r2SCAN+rVV10 predicts that the etch step *Pd + *Cl → PdCl(g) (the Pd is an adatom, and takes Cl from the terrace) on Pd(111) at a terrace loading of 1.0 Cl/nm² (1.05 nm² surface cell) (remark: r2SCAN+rVV10's magnetism here may be an artefact; the saddle may be that of another motion) has a transition-state Bader charge of the reacting Cl atom of -0.43 e.

ωB97M-V/SMD//B3LYP-D4 gives the rupture of the Si–N linkage upon OH⁻ attack on Si(NH2)3–NH2 (a molecular model of silicon nitride) in aqueous media (2 added explicit waters, c(etchant) = 1 mol/L, along the associative path) (remark: this method missed its lab check; ωB97M-V's Si-N barriers are far below those from measured etch rates) an electronic part (gas phase) of the Gibbs activation barrier at 25 °C of -39.6 kJ mol⁻¹, a ΔΔG‡_solv (continuum model, 25 °C) of 48.3 kJ mol⁻¹, a zero-point component ΔE_ZPE of the Gibbs activation energy at 25 °C of 11.0 kJ mol⁻¹, a thermal enthalpy contribution to the Gibbs free energy of activation at 25 °C of -3.1 kJ mol⁻¹ and an activation entropy term −TΔS‡ at 25 °C of 54.7 kJ mol⁻¹.

HISS + one-dimensional multiphonon theory with HSE06 coupling predicts that the point defect Te_O in B4 ZnO (total magnetic moment 0 μB for q = +2 and 1 μB for q = +1) (remark: a lower electronic state was found; one vibration describes it poorly; the carrier changes its orbital on the way; other routes probably dominate; such values missed their lab check badly, and real capture can be far faster) has an electron capture cross section by direct multiphonon emission at 300 K for the defect in charge state +2 of 1.2e-15 cm².

rev-vdW-DF2 predicts that the reaction NiCp2* + H* → Ni(Cp)* + CpH* on Ni/Si-terminated NiSi(010) (axes b < a < c) (remark: this method puts whole depositions too far uphill) has an energy change of the surface reaction, each species adsorbed on its own of -2.67 eV.

r2SCAN+rVV10 predicts that the reaction O-Co(C5H5)* + H2O → O-Co(OH)* + CpH (co-reactant's ligand exchange; following O-H* + CoCp2 → O-Co(C5H5)* + CpH; the grafted Co is bonded to one O and two OH of the surface) on (0001)-oriented α-Al2O3 with a hydroxylated surface, 15.3 bridge-bonded OH per nm² (1.37 nm² surface cell) (remark: not checked against measurements; the reference surface isn't in its lowest form; the reference surface relaxed to a lower form; the surface rearranged as it relaxed) has a binding energy before reaction (negative if bound) of -0.70 eV, an E(separated products) − E(separated reactants) of 0.92 eV, an E_rxn with the gaseous product still adsorbed, relative to the separated reactants of 0.23 eV and a product desorption energy of 0.68 eV.

harmonic transition-state theory on RPBE//rev-vdW-DF2 predicts that Ir(hfac)(CO)2* → Ir(CF3C(O)CC(CF3)O)(CO)2* + H* on Ir(211) with 7.7 NH nm⁻² preadsorbed (1.82 nm² cell, hfac: hexafluoroacetylacetonate) (remark: the barrier may be far too high, as the path may not begin at the reactant's lowest pose; may be too fast, as any rise to the separated fragments isn't counted) has a log10(reaction probability per collision from the gas) at 300 °C, site blocking by the layer ignored of -32.9.

RPBE//rev-vdW-DF2 predicts that the splitting of surface-bound SiH2CH3 into surface-bound SiHCH3 and one hydrogen adatom on the molybdenum/silicon-terminated (110) face of tetragonal MoSi2 (remark: not checked against measurements) has an energy change of the surface reaction, each species adsorbed on its own of -0.26 eV.

BEEF-vdW on rev-vdW-DF2 geometries gives an ordered monolayer of the carboxylic acid C7H6O2 (R-COOH → RCOO* + H*, R = phenyl, H* on a surface anion) on unpassivated (110) face of rutile-structured GeO2 (2.8 × 10¹⁴ molecules/cm², 1 per cell) (remark: not checked against measurements; sensitive to the slab's thickness) an energy change per molecule on reaction of the gas with the uncoated surface (negative if energy is released) of -1.73 eV.

rev-vdW-DF2 predicts that the reaction (CH3)2NNH2* → N(CH3)2* + NH2* on Rh(111) precovered with 1.3 hfac per nm² (1.57 nm² cell, hfac: hexafluoroacetylacetonate) has a N–N separation in the transition state of the bond undergoing scission of 2.55 Å, an imaginary frequency of the transition state (magnitude, rigid slab) of 119 cm^-1, a net charge on the adsorbate at the saddle point (Bader partitioning) of -0.07 e and a ΔZPE‡ (forward) of -0.17 eV.

PBEsol (partly with r2SCAN force constants) + T-matrix and Boltzmann transport predicts that the point defect W_Al in w-AlN (defect charge +2, spin moment 1 μ_B, 1×10²⁰ defects per cm³, phonon-electron scattering not included) (remark: the same calculation in r2SCAN missed its lab check on dopants that give free carriers; the defect's scattering is probably a little low; leaves out scattering by the defect's spin or reorientation; from a small supercell, whose images affect the defect strongly; the force constants are rough; sensitive to a small gap between the defect's levels) has a mean defect-induced phonon scattering rate at 2 THz of 37 ns⁻¹, a mean defect-induced phonon scattering rate at 3 THz of 390 ns⁻¹, a mean defect-induced phonon scattering rate at 4 THz of 200 ns⁻¹, a mean defect-induced phonon scattering rate at 6 THz of 100 ns⁻¹, a mean defect-induced phonon scattering rate at 8 THz of 120 ns⁻¹ and a mean defect-induced phonon scattering rate at 12 THz of 160 ns⁻¹.

r2SCAN ΔSCF on HSE06 geometries predicts that a Ga atom (bonded to 3 N at 1.91 to 2.00 Å and 1 O at 1.94 Å; bonded to the added O; 1.2 Å into the Al0.25Ga0.75N from the interface at the N face (000-1) of Al0.25Ga0.75N) at an N dangling bond (backed by two Al and one Ga) with O in place of the N (charge 0; 1.0 Å into the Al0.25Ga0.75N from the interface at the N face (000-1) of Al0.25Ga0.75N) in a stack of Al0.25Ga0.75N with SiO2 films on its polar faces (remark: atoms' shifts narrowly missed their lab check; one small model of the interface) has a ΔBE(Ga 2p) vs. the interior average of defect-free Al0.25Ga0.75N of 0.84 eV.

r2SCAN+rVV10 predicts that the band of the symmetric Ti-O stretch of OH bonded to three Ti (mixed with the Ti-O stretch of O bonded to three Ti; the higher in wavenumber of 2 such; 3 modes per cell) on TiN(111), with a full layer of O in the places of the next N, and H on one O in three (0.9 nm² cell) (remark: such values missed their lab check in r2SCAN+rVV10; an idealized termination) has an intensity-weighted centroid of the harmonic frequencies of 495 cm^-1 and a harmonic wavenumber ν̃ of the deuterated analogue (D instead of H) of 488 cm^-1.

PBEsol gives a 4-atom Bi cluster supported on H-covered Ru(0001) (one full layer of H, all in fcc hollows) (lowest-energy isomer identified, without surface reaction) (remark: the same calculation in r2SCAN+rVV10 missed its lab check) an average energy per atom needed to remove all atoms of the cluster from the surface to vacuum as free atoms of 3.24 eV and a ΔE of fission into supported clusters of size 2 and 2 of -0.40 eV.

HSE06 predicts that vanadium (V, which isn't a vacancy) on B's site in BN (F-43m) (charge +1, spin 1/2, about D2d symmetry, nucleus: B with 4 N at 1.53 to 1.57 Å, 2.63 Å from the atom with the most spin, mean of 8 alike) (remark: in a test radical the isotropic part was over 25% off the all-electron value) has an isotropic ¹¹B hyperfine coupling constant of 11.3 MHz and an axial part b of the boron-11 hyperfine tensor (where A∥ = a + 2b) of 1.69 MHz.

r2SCAN gives a Zn atom (bonded to 4 O; to 5 O without the defect; 3.17 Å from the defect) at an O vacancy (charge +2; the missing O was bonded to 3 In; nearest metals In at 2.3 Å, In at 2.4 Å, In at 2.5 Å, Zn at 3.2 Å and In at 3.4 Å) in amorphous In-Ga-Zn oxide (In:Ga:Zn = 2:1:2) (remark: such values missed their lab check; a learned potential made the glass; includes a lasting rearrangement of the glass) a ⁶⁷Zn NMR quadrupolar coupling parameter C_Q of 25.4 MHz and an asymmetry parameter of the nuclear quadrupole interaction of 0.31.

DD-RSH-CAM gives the point defect Ta_i in cubic La2O3 (Ia-3) (remark: a lower state may be missing; this method missed its lab check) a most positive stable charge state of 5 e and a lowest stable charge state of -1 e.

DD-PBE0 on HSE06 geometries predicts that the C_O–S_O complex in monoclinic HfO2 (P21/c) (charge -1, spin 1/2, on the O site with 4 Hf at a mean 2.20 Å and the O site with 3 Hf at a mean 2.08 Å, about C1 symmetry, nucleus: Hf with 6 O at 2.08 to 2.31 Å and 1 C at 2.17 Å, 2.17 Å from the atom with the most spin) (remark: this charge is never the stable one; the isotropic part lacks core polarization) has an A_iso(¹⁷⁷Hf) of 186 MHz and a dipolar ¹⁷⁷Hf hyperfine coupling constant T (A∥ = a_iso + 2T) of 14.3 MHz.

r2SCAN+rVV10 gives an SnS-type monolayer of SnGeSeTe (Ge and Te above, Sn and Se below) (in a form with no polar shift, on the polar form's lattice) (remark: not checked against measurements) an energy relative to the polar phase of 103.15 meV per 4-atom cell.

r2SCAN predicts that Ti on Mo's site in amorphous Mo2C (mean over sites) (remark: a learned potential made the glass) has a Ti Bader charge of 1.32 e, a volume assigned to titanium by Bader partitioning of the charge density of 9.5 Å3, a magnetic moment on Ti of 0 Bohr magnetons and a d_min(Ti–X), X = any neighbouring atom of 2.18 Å.

r2SCAN+rVV10 gives Cl-capped Ge(111) (Cl:Ge = 1:1 in the top layer) carrying 7.2 adsorbed O per nm² (1.25 nm² surface cell) (remark: a rebuilt layer, which a real surface needn't reach; from a provisional projection) a mean ICOHP per O–Ge bond for added O coordinated to 2 Ge and lying more than 0.6 Å below at least one of them of -7.48 eV and a mean ICOBI per O–Ge bond for added O coordinated to 2 Ge and lying more than 0.6 Å below at least one of them of 0.77.

r2SCAN+rVV10 predicts that the etch step (*Si)2(*SiH)SiH + HCl(g) → (*Si)2SiHCl + *SiH2 (HCl breaking the Si-Si dimer bond; doped with P; P in place of a subsurface Si, two bonds from the site) on H-Si(100) surface (2×1, 1 H on each dimer atom) (1.18 nm² surface cell) (remark: this method missed its lab check on barriers; a state is metallic, and so sensitive to the k-mesh; for very heavy doping, and the dopant's effect is uncertain by about 0.1 eV) has an activation barrier relative to the adsorbed reactants of 1.29 eV and a ΔE‡_overall (maximum of E_j − E_i with state j after state i) of 1.29 eV.

a collision-limit estimate on ωB97M-V//PBE0-D3(BJ) with Lindemann falloff gives the gas-phase reaction Al(CH3)Br2 → Al(CH3)Br + Br (remark: not checked against measurements) a decadic logarithm of the maximum rate coefficient in s⁻¹ at 300 °C in 100 Pa of N2 of -21.8.

HSE06 predicts that the In_Ga–v_O complex in beta-Ga2O3 (C2/m) (charge-state-specific ground-state geometry) (remark: the pair may not be bound; its two charges lie on unlike sites or axes; not checked against measurements) has a CTL (+2/0) referenced to the valence band edge, cell volume changed hydrostatically by -1.5% of 2.532 eV, a CTL (+2/0) referenced to the valence band edge, cell volume changed hydrostatically by +1.5% of 2.681 eV, a CTL (+2/0) referenced to the valence band edge, -2% in-plane biaxial strain on (001) of 2.483 eV, a CTL (+2/0) referenced to the valence band edge, +2% in-plane biaxial strain on (001) of 2.670 eV, a CTL (+2/0) referenced to the valence band edge at -1% strain, uniaxial loading along [100] of 2.635 eV and a CTL (+2/0) referenced to the valence band edge at +1% strain, uniaxial loading along [100] of 2.578 eV.

transition-state theory on PBEsol with r2SCAN+rVV10's prefactor gives one adsorbed B atom on an Pt(111) substrate (remark: the same calculation in r2SCAN+rVV10 missed its lab check on barriers) a hopping rate per path in the easiest direction at 25 °C of 19000 s⁻¹, a hopping rate per path in the easiest direction at 100 °C of 1.1e+06 s⁻¹, a hopping rate per path in the easiest direction at 250 °C of 1.1e+08 s⁻¹ and a hopping rate per path in the easiest direction at 400 °C of 1.5e+09 s⁻¹.

LAK with a full core hole on r2SCAN geometries predicts that an O atom (neighbours Ga at 1.89 Å (which has 4 O), In at 2.06 Å (5 O), In at 2.16 Å (6 O)) in amorphous InGaZnO4 of low density (5.53 g/cm³) (defect-free, quenched sample 6, 1 eV broadening, energy scale calibrated to ZnO's measured peak) (remark: not checked against measurements; a learned potential made the glass) has an O K-edge absorption cross section at the 1st of 3 peaks of 1.21 Mb, a maximum cross-section σ_max of O K-edge absorption peak 2 of 3 of 0.88 Mb and a photoabsorption cross-section σ at the 3rd of 3 O K-edge peaks of 0.41 Mb.

(RPA+rSE)@PBEsol//r2SCAN+rVV10 predicts that the reaction HBr(g) → HBr(surface, split or whole) on tetragonal SrTiO3(001) with SrO termination, initially bare, after uptake of 9.9 HBr/nm² (1.21 nm² surface cell) (remark: not checked against measurements; a lower structure may exist; a rebuilt layer, which a real surface needn't reach; rSE may overbind here) has an average reaction energy from zero to this coverage of -1.64 eV.

r2SCAN+rVV10 predicts that a gain peak (mostly the symmetric C-H stretch of CH3 bonded to N) in the infrared difference spectrum (after less before, reacting groups only, field normal to the surface, 20 cm-1 line width) of the step O-HfCl3* + MeNH2 → O-HfCl2(NHMe)* + HCl (earlier: HfCl4 binds at O-H and loses Cl as HCl) on (101) surface of α-cristobalite SiO2 with 4.9 Q³ silanols/nm² (cell area 1.6 nm²) (remark: such values missed their lab check in r2SCAN+rVV10; the product may have lower forms) has a harmonic wavenumber of 3003 cm^-1.

HSE06 predicts that an In vacancy near the pseudomorphic In0.5Ga0.5As/InP(001) interface (0.8 Å into InP from interface no. 1, site having 2 As and 2 P atoms as bonding partners) (remark: one site in one model; one charge is only metastable; the defect moves or rebonds away from this site; not converged with the cell's size; this method missed its lab check) has a thermodynamic charge transition level ε(+1/-2) referenced to the In0.5Ga0.5As valence band maximum of 0.53 eV, an E_C − E_t (+1/-2, In0.5Ga0.5As) of -0.02 eV, a thermodynamic charge transition level ε(+1/-2) referenced to the InP valence band maximum of 0.99 eV and an E_C − E_t (+1/-2, InP) of 0.33 eV.

HSE06 predicts that the Si_Al–Si_Al complex in zinc-blende AlAs (F-43m) (charge-state-specific ground-state geometry) (remark: the pair may not be bound; not checked against measurements) has a CTL (+2/0) referenced to the valence band edge, cell volume changed hydrostatically by -1.5% of 1.688 eV, a CTL (+2/0) referenced to the valence band edge, cell volume changed hydrostatically by +1.5% of 1.677 eV, a defect level (+2/0) above E_v with -2% biaxial strain in the (001) plane, in the energetically preferred orientation of 1.610 eV, a defect level (+2/0) above E_v with +2% biaxial strain in the (001) plane, in the energetically preferred orientation of 1.530 eV, an ε(+2/0) − E_VBM for the lowest-energy orientation under [110] uniaxial stress at -1% strain of 1.615 eV and an ε(+2/0) − E_VBM for the lowest-energy orientation under [110] uniaxial stress at +1% strain of 1.633 eV.

r2SCAN gives the P42/mnm phase of SnO2 in which bromine substitutes for 1.04% of the oxygen atoms (5.7×10²⁰ dopants per cm³) (neutral dopants in a periodic supercell, undoped r2SCAN lattice parameters, C_2v site symmetry, without SOC) (remark: not checked against measurements; another form is close in energy, and other methods may prefer it) an ε_F − ε_c for rigid undoped-host bands at matched electron concentration of 0.899 eV and a DOS(E_F) of the pristine host under equivalent rigid-band electron doping of 1.2e+21 per eV per cm³.

harmonic transition-state theory on optB88-vdW//rev-vdW-DF2 gives the elementary step SiH3Cl* → SiH3* + Cl* on the Si termination of Mo3Si(110) at 5.9 nm⁻² I precoverage (surface cell area 1.35 nm²) (remark: the same calculation in rev-vdW-DF2 missed its lab check on clean surfaces' barriers) a log10 k_fwd (s⁻¹) at 200 °C of -5.3, a log10 k_fwd (s⁻¹) at 300 °C of -2.6, a log10 k_fwd (s⁻¹) at 400 °C of -0.7 and a log10(reaction probability per collision from the gas) at 300 °C, site blocking by the layer ignored of -15.0.

collision-limit rate theory on PBE0-D3(BJ)//ωB97X-D3(BJ) predicts that the gas-phase protolysis InF3 + HN(CH3)2 → In(N(CH3)2)F2 + HF (remark: the same calculation in ωB97M-V missed its lab check on rates; no saddle was found, and the real rate may be far lower; the pair may be trapped as a complex) has an upper bound on log10 k_HPL at 100 °C (k in cm³/molecule/s) of -13.6, an upper bound on log10 k_HPL at 200 °C (k in cm³/molecule/s) of -12.9, an upper bound on log10 k_HPL at 300 °C (k in cm³/molecule/s) of -12.4 and an upper bound on log10 k_HPL at 400 °C (k in cm³/molecule/s) of -12.1.